First-principles data

We ran r²SCAN on r²SCAN+rVV10 geometries on a C atom (in C2H6N; bonded to 3 H and N; one of 2 alike) of reacted HfCp(NMe2)3 (split into C9H17HfN2 (on Ge) and C2H6N (on Si)) on buckled-dimer Si0.5Ge0.5(100)p(2×2) surface without adsorbates (0.82 nm⁻² coverage) (remark: one random arrangement of the alloy; other products may be lower) and found that its ground-state Bader charge of C is 0.40 e, its QTAIM charge of C in the presence of the core hole, including the hole's charge is -0.76 e, its extra electrons in the adsorbate's Bader volumes with the core hole relative to the ground state (overestimate of charge transfer) is 0.16 and its initial-state C 1s CLS range over like atoms (max − min) is 0.08 eV.

When a C atom (in C2H6Al; bonded to 3 H and Al; one of 2 alike) of the adsorbed product of the step O-H* + AlMe3 → O-AlMe2* + CH4 on (0001) face of GaN with three quarters of its outermost gallium atoms bound to OH and the remainder to H2O (0.95 nm⁻² coverage) is calculated with r²SCAN on r²SCAN+rVV10 geometries (remark: the slab has an unscreened polarization field; the surface is metastable, as it has a lower form; the product may have lower forms), the ground-state Bader charge of C is -0.70 e, the QTAIM charge of C in the presence of the core hole, including the hole's charge is -1.35 e, the extra electrons in the adsorbate's Bader volumes with the core hole relative to the ground state (overestimate of charge transfer) is 0.09 and the initial-state C 1s CLS range over like atoms (max − min) is 0.33 eV.